Relaxed structures from a DFT study of O on Si's site at the perfect 60° dislocation in Si (Fd-3m)

They can include metastable forms and reference structures, such as a clean host or a free molecule. Learned potentials proposed many of the starting structures, and made any amorphous part.

The defect in the dipole's cell (OSi575), relaxed in r2SCAN:
576
Lattice="18.2425 -18.9558 -1.0481 21.6862 18.9558 0.6063 0 0 15.3992" pbc="T T T"
Si 17.628 -2.762 -0.057
Si 23.777 -0.443 -0.138
Si 25.903 0.387 -0.114
Si 19.809 -16.203 -0.006
Si 15.409 -15.432 0.021
Si 22.098 -15.402 0.012
Si 20.043 -6.731 0.05
Si 15.478 -3.598 0.005
Si 22.097 -3.577 -0.024
Si 24.303 -2.762 0.007
Si 15.62 -13.084 0.114
Si 22.27 -13.033 0.064
Si 17.83 -12.257 0.075
Si 24.546 -12.268 0.109
Si 17.882 -9.897 0.097
Si 24.594 -9.872 0.109
Si 20.094 -9.092 0.077
Si 13.497 -6.835 0.136
Si 26.845 -6.64 0.13
Si 15.639 -5.952 0.081
Si 22.253 -5.937 0.054
Si 11.295 -3.181 0.138
Si 13.533 -9.153 0.163
Si 26.851 -9.069 0.171
Si 29.095 -5.746 0.197
Si 29.097 -3.288 0.163
Si 11.333 -9.887 0.329
Si 31.522 -2.607 0.347
Si 10.891 -0.932 0.328
Si 32.145 -0.275 0.413
Si 9.125 -6.154 0.467
Si 38.778 -0.426 0.498
Si 34.439 0.412 0.486
Si 6.911 -6.803 0.584
Si 9.141 -3.866 0.577
Si 4.988 -2.748 0.745
Si 34.845 2.754 0.653
Si 30.722 3.839 0.912
Si 33.012 6.764 0.867
Si 5.43 -0.412 0.96
Si 7.706 0.31 1.033
Si 1.132 0.409 0.961
Si 30.797 6.123 0.991
Si 8.399 2.62 1.131
Si 28.601 9.842 1.112
Si 26.518 6.649 1.208
Si 26.439 9.01 1.239
Si 10.846 3.291 1.345
Si 10.844 5.745 1.299
Si 13.089 9.063 1.32
Si 24.308 13.055 1.333
Si 29.042 0.862 1.39
Si 17.685 5.911 1.438
Si 24.325 5.91 1.387
Si 13.099 6.636 1.365
Si 19.899 6.706 1.434
Si 19.844 9.069 1.4
Si 15.346 9.865 1.377
Si 22.057 9.87 1.37
Si 22.1 12.23 1.388
Si 15.389 12.262 1.371
Si 17.664 13.023 1.409
Si 24.458 15.409 1.407
Si 15.632 2.726 1.503
Si 28.612 3.106 1.516
Si 17.842 3.546 1.525
Si 24.475 3.566 1.509
Si 17.824 15.392 1.454
Si 20.111 16.186 1.466
Si 22.322 2.735 1.563
Si 13.977 -0.457 1.676
Si 16.116 0.388 1.671
Si 20.524 -0.42 1.75
Si 27.14 -0.331 1.839
Si 22.696 0.392 1.772
Si 16.474 -16.235 1.927
Si 18.725 -15.404 1.92
Si 18.754 -3.572 1.885
Si 14.377 -2.807 1.924
Si 20.938 -2.767 1.88
Si 18.919 -13.044 1.988
Si 21.16 -12.243 1.989
Si 21.214 -9.875 2.002
Si 16.793 -9.1 2.028
Si 23.453 -9.087 2.024
Si 16.735 -6.746 2.007
Si 23.414 -6.709 1.992
Si 18.92 -5.932 1.967
Si 25.648 -5.894 2.035
Si 12.364 -3.905 2.042
Si 25.533 -3.514 1.964
Si 27.773 -2.631 2.034
Si 14.573 -12.262 2.052
Si 14.609 -9.926 2.083
Si 27.975 -9.918 2.115
Si 30.229 -6.613 2.143
Si 12.435 -6.188 2.114
Si 32.518 -5.869 2.242
Si 10.235 -9.161 2.291
Si 32.634 -3.478 2.275
Si 34.98 -2.753 2.337
Si 31.204 0.682 2.333
Si 10.229 -6.861 2.355
Si 35.464 -0.416 2.408
Si 37.741 0.381 2.434
Si 5.867 -5.973 2.531
Si 8.124 -2.956 2.537
Si 5.937 -3.644 2.634
Si 33.945 3.615 2.647
Si 31.75 2.929 2.74
Si 10.844 -0.894 2.773
Si 34.055 5.944 2.757
Si 2.179 -0.401 2.885
Si 4.469 0.406 2.926
Si 8.564 -0.672 2.952
Si 4.944 2.743 2.985
Si 29.709 6.835 2.961
Si 29.696 9.135 3.021
Si 7.295 3.466 3.055
Si 7.419 5.858 3.091
Si 27.543 6.054 3.225
Si 9.71 6.601 3.199
Si 11.965 9.906 3.227
Si 25.339 9.871 3.164
Si 25.359 12.214 3.222
Si 12.158 2.627 3.327
Si 14.293 5.879 3.312
Si 23.213 6.717 3.309
Si 16.487 9.073 3.311
Si 23.15 9.069 3.284
Si 18.727 9.858 3.324
Si 18.774 12.228 3.33
Si 21.016 13.025 3.322
Si 14.409 3.496 3.395
Si 21.024 5.911 3.362
Si 16.529 6.692 3.351
Si 21.186 15.387 3.379
Si 23.43 16.216 3.357
Si 12.69 0.307 3.504
Si 19 2.748 3.476
Si 25.54 2.783 3.472
Si 21.184 3.553 3.464
Si 27.604 3.749 3.467
Si 17.219 -0.423 3.643
Si 19.38 0.399 3.645
Si 23.9 -0.4 3.723
Si 26.059 0.472 3.748
Si 19.798 -16.202 3.839
Si 22.104 -3.56 3.827
Si 17.635 -2.767 3.801
Si 15.463 -15.434 3.882
Si 22.087 -15.398 3.858
Si 22.266 -13.032 3.912
Si 17.839 -12.254 3.924
Si 17.887 -9.893 3.946
Si 20.099 -9.088 3.926
Si 20.047 -6.723 3.898
Si 15.641 -5.956 3.937
Si 22.26 -5.927 3.903
Si 15.489 -3.601 3.851
Si 11.222 -2.995 3.851
Si 24.318 -2.747 3.859
Si 15.629 -13.079 3.956
Si 24.542 -12.269 3.957
Si 24.59 -9.877 3.958
Si 13.544 -9.18 4.042
Si 26.848 -9.078 4.022
Si 13.512 -6.87 4.041
Si 26.838 -6.655 3.981
Si 29.09 -5.767 4.045
Si 29.078 -3.32 4.005
Si 11.339 -9.902 4.181
Si 31.508 -2.65 4.198
Si 32.097 -0.326 4.245
Si 9.138 -6.092 4.307
Si 38.786 -0.43 4.348
Si 34.42 0.403 4.332
Si 6.923 -6.749 4.431
Si 9.136 -3.794 4.404
Si 34.926 2.732 4.533
Si 5.011 -2.749 4.606
Si 30.801 3.785 4.738
Si 33.017 6.745 4.716
Si 5.525 -0.423 4.848
Si 1.118 0.411 4.804
Si 30.804 6.084 4.837
Si 7.872 0.29 4.968
Si 8.429 2.626 4.99
Si 28.599 9.9 4.966
Si 26.416 6.879 5.101
Si 26.392 9.182 5.11
Si 10.859 3.3 5.202
Si 10.85 5.751 5.153
Si 24.299 5.942 5.245
Si 13.103 6.639 5.217
Si 13.092 9.064 5.171
Si 15.349 9.864 5.227
Si 22.06 9.872 5.219
Si 22.102 12.233 5.237
Si 15.393 12.259 5.222
Si 24.316 13.043 5.175
Si 28.735 2.969 5.335
Si 17.687 5.911 5.291
Si 19.903 6.704 5.286
Si 19.846 9.07 5.251
Si 17.667 13.019 5.258
Si 17.83 15.386 5.303
Si 24.473 15.403 5.259
Si 20.113 16.183 5.314
Si 15.63 2.73 5.358
Si 22.294 2.753 5.415
Si 17.851 3.544 5.389
Si 24.434 3.587 5.373
Si 13.846 -0.497 5.501
Si 16.014 0.38 5.511
Si 20.545 -0.415 5.582
Si 22.704 0.41 5.588
Si 18.761 -3.571 5.74
Si 20.943 -2.762 5.732
Si 27.237 -0.329 5.719
Si 16.501 -16.236 5.795
Si 18.743 -15.407 5.783
Si 18.923 -13.045 5.841
Si 21.163 -12.243 5.842
Si 23.414 -6.707 5.843
Si 18.931 -5.929 5.819
Si 12.294 -3.731 5.806
Si 25.537 -3.512 5.815
Si 14.382 -2.806 5.763
Si 14.598 -12.272 5.906
Si 14.632 -9.946 5.942
Si 21.215 -9.874 5.854
Si 16.803 -9.094 5.879
Si 23.454 -9.087 5.875
Si 16.748 -6.739 5.858
Si 12.39 -6.056 5.93
Si 25.649 -5.894 5.886
Si 27.784 -2.645 5.882
Si 27.975 -9.917 5.967
Si 30.23 -6.615 5.996
Si 10.244 -9.136 6.127
Si 32.52 -5.876 6.095
Si 32.641 -3.488 6.128
Si 10.225 -6.834 6.193
Si 34.986 -2.76 6.187
Si 31.374 0.654 6.229
Si 35.471 -0.425 6.251
Si 37.751 0.38 6.282
Si 5.88 -5.945 6.39
Si 8.185 -2.944 6.412
Si 29.094 0.871 6.407
Si 5.98 -3.618 6.5
Si 34.012 3.628 6.502
Si 31.832 2.94 6.586
Si 34.079 5.954 6.607
Si 2.152 -0.405 6.719
Si 4.424 0.412 6.739
Si 4.935 2.745 6.827
Si 29.717 6.862 6.783
Si 8.767 -0.72 6.91
Si 7.29 3.478 6.896
Si 7.415 5.865 6.937
Si 29.705 9.161 6.853
Si 27.51 6.193 7.012
Si 9.707 6.604 7.049
Si 27.568 3.914 7.085
Si 23.147 9.086 7.144
Si 11.965 9.906 7.078
Si 25.321 9.935 7.063
Si 25.359 12.263 7.098
Si 12.158 2.599 7.185
Si 14.402 3.489 7.248
Si 14.291 5.874 7.165
Si 21.025 5.917 7.224
Si 16.528 6.691 7.203
Si 23.207 6.731 7.175
Si 16.486 9.073 7.163
Si 18.727 9.858 7.176
Si 18.773 12.228 7.184
Si 21.014 13.023 7.174
Si 21.178 15.385 7.23
Si 23.42 16.206 7.202
Si 19.03 2.755 7.345
Si 25.574 2.799 7.288
Si 21.223 3.561 7.35
Si 12.755 0.284 7.429
Si 17.227 -0.412 7.46
Si 23.829 -0.397 7.549
Si 19.405 0.405 7.479
Si 17.633 -2.755 7.645
Si 25.968 0.448 7.552
Si 19.807 -16.207 7.702
Si 15.478 -15.434 7.748
Si 22.096 -15.406 7.717
Si 15.483 -3.59 7.707
Si 22.109 -3.556 7.678
Si 24.318 -2.735 7.704
Si 15.64 -13.082 7.815
Si 22.269 -13.036 7.766
Si 17.844 -12.251 7.776
Si 24.545 -12.272 7.811
Si 17.891 -9.89 7.798
Si 24.593 -9.876 7.811
Si 20.101 -9.084 7.779
Si 13.505 -6.824 7.835
Si 20.05 -6.72 7.751
Si 26.843 -6.647 7.832
Si 15.646 -5.944 7.782
Si 22.262 -5.922 7.755
Si 11.3 -3.169 7.837
Si 13.547 -9.142 7.86
Si 26.85 -9.074 7.873
Si 29.096 -5.756 7.898
Si 29.095 -3.302 7.858
Si 11.348 -9.868 8.021
Si 31.536 -2.636 8.05
Si 10.891 -0.922 8.028
Si 32.225 -0.33 8.146
Si 9.131 -6.132 8.167
Si 38.775 -0.426 8.218
Si 34.496 0.396 8.209
Si 6.914 -6.765 8.283
Si 9.145 -3.848 8.277
Si 4.987 -2.748 8.447
Si 34.947 2.732 8.399
Si 30.822 3.857 8.523
Si 33.033 6.783 8.55
Si 5.426 -0.411 8.661
Si 7.703 0.31 8.733
Si 1.131 0.403 8.671
Si 30.82 6.144 8.665
Si 29.046 0.933 8.845
Si 8.395 2.62 8.83
Si 28.599 9.891 8.81
Si 28.666 3.193 8.938
Si 10.843 3.292 9.044
Si 10.844 5.746 9
Si 26.434 6.863 8.97
Si 13.09 9.064 9.023
Si 26.399 9.169 8.976
Si 24.308 13.055 9.049
Si 17.688 5.916 9.143
Si 24.316 5.944 9.1
Si 13.099 6.637 9.067
Si 19.901 6.709 9.142
Si 19.844 9.073 9.104
Si 15.348 9.865 9.081
Si 22.056 9.875 9.078
Si 22.098 12.234 9.092
Si 15.391 12.261 9.08
Si 17.666 13.022 9.114
Si 24.456 15.409 9.114
Si 15.634 2.73 9.207
Si 17.845 3.55 9.235
Si 17.826 15.392 9.165
Si 20.113 16.185 9.172
Si 22.399 2.768 9.296
Si 24.577 3.603 9.259
Si 13.978 -0.451 9.378
Si 20.56 -0.399 9.45
Si 16.117 0.393 9.374
Si 27.202 -0.275 9.5
Si 22.743 0.419 9.472
Si 18.738 -15.403 9.64
Si 18.766 -3.559 9.587
Si 14.381 -2.8 9.625
Si 20.953 -2.749 9.583
Si 16.493 -16.237 9.666
Si 18.923 -13.042 9.693
Si 14.585 -12.255 9.746
Si 21.164 -12.238 9.692
Si 21.219 -9.868 9.704
Si 16.799 -9.092 9.728
Si 23.458 -9.077 9.725
Si 16.743 -6.738 9.708
Si 23.424 -6.694 9.692
Si 18.928 -5.92 9.669
Si 25.658 -5.874 9.733
Si 12.368 -3.895 9.741
Si 25.552 -3.486 9.66
Si 27.793 -2.594 9.721
Si 14.615 -9.918 9.782
Si 27.975 -9.917 9.818
Si 12.443 -6.176 9.812
Si 30.227 -6.609 9.85
Si 31.16 0.724 9.948
Si 10.25 -9.136 9.981
Si 32.516 -5.867 9.953
Si 32.628 -3.475 9.994
Si 34.974 -2.754 10.049
Si 10.239 -6.841 10.053
Si 5.866 -5.966 10.241
Si 8.123 -2.952 10.241
Si 35.448 -0.417 10.159
Si 37.733 0.382 10.161
Si 5.936 -3.639 10.34
Si 33.961 3.626 10.335
Si 31.76 2.95 10.395
Si 34.069 5.952 10.439
Si 10.843 -0.894 10.474
Si 2.182 -0.403 10.594
Si 4.471 0.404 10.631
Si 29.735 6.895 10.626
Si 8.563 -0.67 10.654
Si 4.945 2.741 10.689
Si 29.711 9.182 10.703
Si 7.295 3.465 10.758
Si 7.419 5.857 10.793
Si 27.561 6.143 10.86
Si 9.709 6.601 10.901
Si 11.963 9.909 10.93
Si 25.331 9.9 10.934
Si 12.153 2.626 11.026
Si 27.847 3.863 10.977
Si 14.291 5.879 11.013
Si 23.213 6.722 11.03
Si 16.486 9.073 11.015
Si 23.148 9.075 10.995
Si 18.726 9.858 11.029
Si 18.775 12.227 11.036
Si 25.355 12.234 10.959
Si 21.016 13.025 11.029
Si 14.402 3.496 11.093
Si 21.026 5.914 11.074
Si 16.527 6.693 11.053
Si 21.187 15.386 11.085
Si 23.431 16.213 11.067
Si 12.688 0.306 11.205
Si 19.019 2.751 11.178
Si 25.765 2.856 11.225
Si 21.209 3.557 11.174
Si 17.227 -0.421 11.339
Si 19.392 0.402 11.34
Si 23.969 -0.354 11.418
Si 26.147 0.528 11.448
Si 22.129 -3.534 11.528
Si 17.637 -2.765 11.5
Si 19.808 -16.2 11.552
Si 15.427 -15.431 11.597
Si 22.094 -15.395 11.565
Si 22.269 -13.029 11.615
Si 17.834 -12.251 11.625
Si 17.889 -9.888 11.647
Si 20.103 -9.078 11.626
Si 20.058 -6.71 11.598
Si 15.64 -5.956 11.637
Si 22.273 -5.906 11.603
Si 15.49 -3.6 11.55
Si 11.22 -2.997 11.552
Si 24.349 -2.707 11.557
Si 15.62 -13.076 11.659
Si 24.544 -12.264 11.658
Si 24.594 -9.87 11.658
Si 13.539 -9.182 11.738
Si 26.849 -9.069 11.722
Si 13.511 -6.871 11.74
Si 26.841 -6.641 11.681
Si 29.086 -5.747 11.748
Si 29.077 -3.289 11.707
Si 11.332 -9.905 11.871
Si 31.482 -2.61 11.899
Si 9.137 -6.098 12.009
Si 31.934 -0.246 11.955
Si 34.319 0.427 12.047
Si 6.924 -6.76 12.135
Si 9.135 -3.799 12.105
Si 38.789 -0.431 12.061
O 28.987 3.431 12.113
Si 5.013 -2.751 12.313
Si 34.868 2.749 12.253
Si 30.606 3.808 12.278
Si 33.024 6.742 12.394
Si 1.12 0.414 12.511
Si 30.81 6.095 12.493
Si 5.53 -0.425 12.552
Si 7.875 0.288 12.672
Si 8.431 2.625 12.691
Si 28.607 9.887 12.667
Si 26.486 6.775 12.838
Si 26.426 9.105 12.837
Si 10.858 3.299 12.902
Si 10.849 5.75 12.854
Si 24.327 5.93 12.949
Si 13.101 6.638 12.917
Si 13.09 9.065 12.873
Si 15.346 9.864 12.93
Si 22.058 9.87 12.927
Si 22.102 12.231 12.943
Si 15.391 12.258 12.928
Si 24.315 13.048 12.904
Si 17.683 5.907 12.992
Si 19.898 6.703 12.991
Si 19.844 9.068 12.955
Si 17.665 13.018 12.962
Si 17.826 15.384 13.01
Si 24.474 15.406 12.975
Si 20.111 16.182 13.018
Si 15.622 2.725 13.051
Si 22.35 2.752 13.108
Si 17.842 3.54 13.078
Si 24.511 3.58 13.08
Si 13.844 -0.504 13.198
Si 16.012 0.375 13.205
Si 20.558 -0.413 13.273
Si 22.724 0.406 13.279
Si 18.764 -3.57 13.437
Si 20.947 -2.761 13.429
Si 16.482 -16.232 13.496
Si 18.732 -15.402 13.483
Si 18.921 -13.04 13.541
Si 21.163 -12.236 13.541
Si 23.431 -6.683 13.542
Si 18.93 -5.929 13.518
Si 12.288 -3.744 13.505
Si 25.575 -3.452 13.517
Si 14.376 -2.815 13.462
Si 27.277 -0.192 13.471
Si 14.58 -12.273 13.605
Si 14.622 -9.947 13.641
Si 21.221 -9.864 13.553
Si 16.796 -9.096 13.578
Si 23.462 -9.07 13.573
Si 16.746 -6.741 13.557
Si 12.38 -6.072 13.63
Si 25.67 -5.852 13.585
Si 27.83 -2.541 13.596
Si 27.976 -9.913 13.666
Si 30.226 -6.606 13.695
Si 10.229 -9.171 13.826
Si 32.514 -5.859 13.791
Si 32.624 -3.464 13.823
Si 10.214 -6.863 13.892
Si 34.973 -2.749 13.883
Si 35.428 -0.409 13.938
Si 37.725 0.386 13.976
Si 31.166 0.773 13.953
Si 5.884 -5.961 14.095
Si 8.185 -2.951 14.113
Si 5.982 -3.63 14.204
Si 31.588 3.034 14.243
Si 33.84 3.66 14.166
Si 34.053 5.968 14.306
Si 2.161 -0.4 14.419
Si 4.431 0.416 14.439
Si 28.911 1.218 14.407
Si 4.945 2.747 14.529
Si 29.722 6.793 14.467
Si 8.767 -0.727 14.612
Si 7.296 3.48 14.597
Si 27.628 5.811 14.636
Si 7.418 5.867 14.637
Si 29.691 9.104 14.551
Si 9.709 6.607 14.749
Si 27.759 3.417 14.825
Si 23.156 9.072 14.842
Si 11.964 9.912 14.777
Si 25.346 9.882 14.772
Si 25.372 12.225 14.805
Si 12.156 2.594 14.883
Si 14.399 3.484 14.944
Si 14.288 5.87 14.864
Si 21.03 5.91 14.919
Si 16.523 6.687 14.901
Si 23.218 6.719 14.871
Si 16.483 9.068 14.862
Si 18.722 9.856 14.876
Si 18.771 12.224 14.884
Si 21.011 13.021 14.875
Si 21.179 15.382 14.93
Si 23.417 16.216 14.905
Si 19.015 2.747 15.023
Si 25.579 2.728 15.014
Si 21.205 3.55 15.015
Si 12.753 0.278 15.127
Si 17.223 -0.419 15.153
Si 19.4 0.398 15.168
